{"formula": "Tl2CeU2Se6", "sg": "C2/m", "xc": "r²SCAN+rVV10", "formation energy per atom [eV/atom]": -1.41}
{"formula": "LaZn2Al", "sg": "Amm2", "xc": "r²SCAN", "formation energy per atom [eV/atom]": -0.39}
{"formula": "La3CuAg3", "sg": "No. 44", "xc": "r²SCAN", "formation energy per atom [eV/atom]": -0.24}
{"formula": "V3WAl", "sg": "No. 2", "xc": "r²SCAN", "formation energy per atom [eV/atom]": -0.12}
{"formula": "BeAl2Po4", "sg": "I-4", "xc": "r²SCAN+rVV10", "formation energy per atom [eV/atom]": -0.23}
{"formula": "Cs2ZrI2Br4", "sg": "No. 139", "xc": "r²SCAN+rVV10", "formation energy per atom [eV/atom]": -1.77}
{"formula": "Sc11Zn4Al9", "sg": "Cmmm", "xc": "r²SCAN", "formation energy per atom [eV/atom]": -0.45}
{"formula": "Ca2Ir2InGa3", "sg": "No. 8", "xc": "r²SCAN", "formation energy per atom [eV/atom]": -0.62}
{"formula": "K3IrO5", "sg": "P3121", "xc": "r²SCAN", "formation energy per atom [eV/atom]": -1.32}
{"formula": "Sr3In2Ge2", "sg": "No. 71", "xc": "r²SCAN", "formation energy per atom [eV/atom]": -0.64}
{"formula": "RbTlGa2Br8", "sg": "No. 148", "xc": "r²SCAN+rVV10", "formation energy per atom [eV/atom]": -1.17}
{"formula": "CaPd2Ge2", "sg": "No. 129", "xc": "r²SCAN", "formation energy per atom [eV/atom]": -0.70}